Computed values

- intermediate of the gas-phase silylation Mo(CH2CHCH2)Cp(CO)2 + Si2Cl6 → Mo(SiCl3)Cp(CO)2 + SiCl3CH2CHCH2, singlet, whose only reacting bonds are the old Mo-C and the new Mo-Si, off the path: ωB97X-D3(BJ) ΔS with respect to the free reactants at 298 K and 1 bar -192.1 J/(mol K), additional inter-reactant Mo–Si bond distance 2.55 Å, Mayer bond order (MBO) of the additional Mo–Si bond linking the reactants 0.75, additional inter-reactant C–Si bond distance 2.82 Å, Mayer bond order (MBO) of the additional C–Si bond linking the reactants 0.15, Hirshfeld charge of the first reactant fragment 0.37 e
- reactant complex of the gas-phase ligand exchange B(CH3)3 + Si(CH3)3(N(CH3)2) → B(CH3)2(N(CH3)2) + Si(CH3)4, total electron spin 0: ωB97X-D3(BJ) ΔS with respect to the free reactants at 298 K and 1 bar -233.4 J/(mol K), Hirshfeld charge of the first reactant fragment -0.37 e
- the reactant complex of the gas-phase addition Nb((CH3)3CN)(N(CH3)2)3 + BCl3 → Nb(BCl2NC(CH3)3)(N(CH3)2)3Cl, singlet: ωB97X-D3(BJ) ΔS with respect to the free reactants at 298 K and 1 bar -205.6 J/(mol K), additional inter-reactant Nb–Cl bond distance 2.90 Å, Mayer bond order (MBO) of the additional Nb–Cl bond linking the reactants 0.33, additional inter-reactant N–B bond distance 1.53 Å, Mayer bond order (MBO) of the additional N–B bond linking the reactants 0.95, Hirshfeld charge of the first reactant fragment 0.20 e
- intermediate of the gas-phase ligand exchange Ru(CH3)Cp(CO)2 + AlCl3 → Ru(CH3)Cl(CO)2 + AlCpCl2, singlet state, after bond formation but before bond cleavage: ωB97X-D3(BJ) ΔS with respect to the free reactants at 298 K and 1 bar -175.2 J/(mol K), additional inter-reactant Ru–Cl bond distance 2.51 Å, Mayer bond order (MBO) of the additional Ru–Cl bond linking the reactants 0.41, Hirshfeld charge of the first reactant fragment 0.09 e
- the reactant complex of the gas-phase ligand exchange Cu(acac)2 + Al(CH3)3 → Cu(acac)(CH3) + Al(acac)(CH3)2, doublet; acac: acetylacetonate: ωB97X-D3(BJ) ΔS with respect to the free reactants at 298 K and 1 bar -180.1 J/(mol K), Hirshfeld charge of the first reactant fragment 0.34 e, spin density summed over the first reactant's atoms 1.00
- pre-reaction adduct of Ti(CH3CH(CH3)O)4 and N2H4 on the gas-phase protolysis path yielding Ti(CH3CH(CH3)O)3(NH2NH) + CH3CH(CH3)OH, total electron spin 0: ωB97X-D3(BJ) ΔS with respect to the free reactants at 298 K and 1 bar -169.6 J/(mol K), Hirshfeld charge of the first reactant fragment -0.18 e
- the reactant complex of the gas-phase oxidative addition Mo(CH2CHCHCH2)2 + NH3 → MoH(CH2CHCHCH2)2(NH2), triplet: ωB97X-D3(BJ) ΔS with respect to the free reactants at 298 K and 1 bar -137.2 J/(mol K), Hirshfeld charge of the first reactant fragment -0.24 e, spin density summed over the first reactant's atoms 1.95
- the reactant complex of the gas-phase protolysis Ru(OH)Cl(CO)3 + H2O → Ru(OH)2(CO)3 + HCl, singlet: ωB97X-D3(BJ) ΔS with respect to the free reactants at 298 K and 1 bar -156.4 J/(mol K), additional inter-reactant O–H bond distance 1.73 Å, Mayer bond order (MBO) of the additional O–H bond linking the reactants 0.15, Hirshfeld charge of the first reactant fragment -0.09 e
- entrance-channel complex of the gas-phase AlH(CH3)F + HF → AlHF2 + CH4 protolysis, total electron spin 0: ωB97X-D3(BJ) ΔS with respect to the free reactants at 298 K and 1 bar -126.0 J/(mol K), Hirshfeld charge of the first reactant fragment -0.14 e
- intermediate of the gas-phase ligand exchange Rh(hfac)(CO)2 + AlCl3 → RhCl(CO)2 + Al(hfac)Cl2, singlet, with both the old and the new bonds; hfac: hexafluoroacetylacetonate: ωB97X-D3(BJ) ΔS with respect to the free reactants at 298 K and 1 bar -170.5 J/(mol K), Hirshfeld charge of the first reactant fragment 0.17 e
- product complex in the HfF3 + SiCl3F abstraction channel of the gas-phase HfF4 + SiCl3 reaction, spin multiplicity 2: ωB97X-D3(BJ) ΔS with respect to the free reactants at 298 K and 1 bar -155.3 J/(mol K), Hf–Cl bond length for the shorter additional bond between the two reactants 2.54 Å, Mayer bond order of the shorter additional Hf-Cl bond between the two reactants 0.61, length of the longer additional bond between the reactants (Hf-Cl) 2.80 Å, Mayer bond order of the longer additional Hf-Cl bond between the two reactants 0.28, Hirshfeld charge of the first reactant fragment -0.13 e
- product complex for the gas-phase ligand-exchange reaction SiH2ClCH3 + Al(CH3)3 → SiH2(CH3)2 + Al(CH3)2Cl, total electron spin 0: ωB97X-D3(BJ) ΔS with respect to the free reactants at 298 K and 1 bar -159.5 J/(mol K), additional inter-reactant Si–Al bond distance 3.18 Å, Mayer bond order (MBO) of the additional Si–Al bond linking the reactants 0.12, additional inter-reactant H–Al bond distance 1.92 Å, Mayer bond order (MBO) of the additional H–Al bond linking the reactants 0.21, Hirshfeld charge of the first reactant fragment -0.05 e
- reactant adduct in the vapor-phase ligand-exchange step ScH2Br + AlH3 → ScH3 + AlH2Br, total electron spin 0: ωB97X-D3(BJ) ΔS with respect to the free reactants at 298 K and 1 bar -139.1 J/(mol K), additional inter-reactant Sc–Al bond distance 2.84 Å, Mayer bond order (MBO) of the additional Sc–Al bond linking the reactants 0.37, additional inter-reactant H–Al bond distance 1.72 Å, Mayer bond order (MBO) of the additional H–Al bond linking the reactants 0.50, Hirshfeld charge of the first reactant fragment 0.05 e
- entrance-channel complex of the gas-phase Ti(NH2)Br3 + NH3 → Ti(NH2)2Br2 + HBr protolysis, total electron spin 0: ωB97X-D3(BJ) ΔS with respect to the free reactants at 298 K and 1 bar -159.8 J/(mol K), Hirshfeld charge of the first reactant fragment -0.22 e
- the reactant complex of the gas-phase protolysis YCl3 + HN(CH3)2 → Y(N(CH3)2)Cl2 + HCl, singlet: ωB97X-D3(BJ) ΔS with respect to the free reactants at 298 K and 1 bar -155.7 J/(mol K), Hirshfeld charge of the first reactant fragment -0.32 e
- exit-channel complex of the gas-phase SiH3N(CH3)2 + O → SiH3N(CH2)(CH3) + OH abstraction, in the S = 1 spin state: ωB97X-D3(BJ) ΔS with respect to the free reactants at 298 K and 1 bar -92.2 J/(mol K), Hirshfeld charge of the first reactant fragment 0.21 e, spin density summed over the first reactant's atoms 1.00
- prereaction complex for the insertion TaCl5(g) + SiHCl(g) → Ta(SiHCl2)Cl4(g), total electron spin 0: ωB97X-D3(BJ) ΔS with respect to the free reactants at 298 K and 1 bar -161.0 J/(mol K), additional inter-reactant Ta–H bond distance 1.92 Å, Mayer bond order (MBO) of the additional Ta–H bond linking the reactants 0.43, Hirshfeld charge of the first reactant fragment 0.05 e
- product complex for the gas-phase ligand-exchange reaction WF6 + In(CH3)3 → W(CH3)F5 + In(CH3)2F, total electron spin 0: ωB97X-D3(BJ) ΔS with respect to the free reactants at 298 K and 1 bar -173.3 J/(mol K), additional inter-reactant F–In bond distance 2.22 Å, Mayer bond order (MBO) of the additional F–In bond linking the reactants 0.23, Hirshfeld charge of the first reactant fragment -0.35 e
- product complex for the gas-phase ligand-exchange reaction RuOF4 + Zn(C2H5)2 → RuO(C2H5)F3 + Zn(C2H5)F, total electron spin 0: ωB97X-D3(BJ) ΔS with respect to the free reactants at 298 K and 1 bar -172.1 J/(mol K), F–Zn bond length for the shorter additional bond between the two reactants 2.10 Å, Mayer bond order of the shorter additional F-Zn bond between the two reactants 0.23, length of the longer additional bond between the reactants (F-Zn) 2.16 Å, Mayer bond order of the longer additional F-Zn bond between the two reactants 0.20, Hirshfeld charge of the first reactant fragment -0.37 e
- SnCl2···CH3 pre-reaction complex for gas-phase abstraction leading to SnCl + CH3Cl, spin multiplicity 2: ωB97X-D3(BJ) ΔS with respect to the free reactants at 298 K and 1 bar -135.2 J/(mol K), additional inter-reactant Sn–C bond distance 2.14 Å, Mayer bond order (MBO) of the additional Sn–C bond linking the reactants 1.03, Hirshfeld charge of the first reactant fragment 0.02 e, spin density summed over the first reactant's atoms 0.81
- gas-phase ligand-exchange intermediate (reactants WOF4 + Al(C2H5)3, products WO(C2H5)F3 + Al(C2H5)2F), singlet state, after bond formation but before bond cleavage: ωB97X-D3(BJ) (ωB97X-V for some structures) ΔS with respect to the free reactants at 298 K and 1 bar -181.3 J/(mol K)
- the reactant complex of the gas-phase abstraction Sc(Me-amd)Cp2 + OH → Sc(CH3NC(CH3)NCH2)Cp2 + H2O, doublet; Me-amd: N,N'-dimethylacetamidinate: ωB97X-D3(BJ) ΔS with respect to the free reactants at 298 K and 1 bar -103.0 J/(mol K), additional inter-reactant Sc–O bond distance 1.90 Å, Mayer bond order (MBO) of the additional Sc–O bond linking the reactants 0.93, Hirshfeld charge of the first reactant fragment 0.29 e, spin density summed over the first reactant's atoms 1.00
- the reactant complex of the gas-phase protolysis Ta(CH3O)2(OH)3 + H2O → Ta(CH3O)(OH)4 + CH3OH, singlet: ωB97X-D3(BJ) ΔS with respect to the free reactants at 298 K and 1 bar -143.9 J/(mol K), Hirshfeld charge of the first reactant fragment -0.15 e
- product complex in the Rh(PF3)4 + NH3 abstraction channel of the gas-phase RhH(PF3)4 + NH2 reaction, spin multiplicity 2: ωB97X-D3(BJ) ΔS with respect to the free reactants at 298 K and 1 bar -110.7 J/(mol K), additional inter-reactant Rh–N bond distance 2.70 Å, Mayer bond order (MBO) of the additional Rh–N bond linking the reactants 0.17, Hirshfeld charge of the first reactant fragment 0.00 e, spin density summed over the first reactant's atoms 0.88